First-principles data

Compound	System	Functional	Remark	Result
amorphous In-Ga-Zn-O (In:Ga:Zn = 1:3:2)	In atom (neighbours O at 2.09, 2.14, 2.16, 2.17 and 2.26 Å; nearest metal Zn at 3.03 Å; 5.8 Å from the defect) at an O vacancy holding one H (charge 0; as H on metal; the missing O was bonded to 2 Ga and 1 Zn; nearest metals Ga at 1.7 Å, Zn at 2.0 Å, Ga at 2.8 Å, Ga at 3.3 Å and Ga at 3.3 Å)	DFT (r2SCAN)	a learned potential made the glass; it may ionize in a larger cell; this form is never the stable one in HSE06	s-projected atomic spin population (PAW sphere) 0.002 electrons; spin-up minus spin-down p occupancy of the atom's PAW sphere -0.001 electrons; d-orbital spin population in the atom's PAW sphere 0.000 electrons
amorphous Si3N4 with surface densities of 4.3 NH2 and 4.3 NH per nm²	reaction NH2* + OctPO3H2 → C8H18O3P* + NH3 (OctPO3H2 = octylphosphonic acid), 2.33 nm² cell	ωB97M-V//r²SCAN+rVV10	r2SCAN+rVV10 missed its lab check on barriers; its edge-sharing tetrahedra may be unusually reactive; one patch of a glass that a learned potential made; the slab has a lower form	activation barrier from the adsorbed state 0.52 eV; energy of the transition state with respect to the separated reactants -1.29 eV
gaseous MgI(OH)⁻	doublet, anion of: hydroxoiodomagnesium	ωB97X-D3(BJ)	-	vibrational zero-point energy 0.351 eV
c-[CCCH2CH2CCHCH2CH]* + O* → c-[CCCH2CHCCHCH2CH]* + OH* on Ir(111)	-	harmonic transition-state theory on RPBE//rev-vdW-DF2	the barrier may be too low, as DFT didn't follow the whole path	lg(k_f/s⁻¹) at 200 °C, site-normalised, unit coverages -2.3; lg(k_f/s⁻¹) at 300 °C, site-normalised, unit coverages 0.4; lg(k_f/s⁻¹) at 400 °C, site-normalised, unit coverages 2.3; common logarithm of the rate constant of the back reaction in s⁻¹ per site, at 300 °C and unit coverages 3.4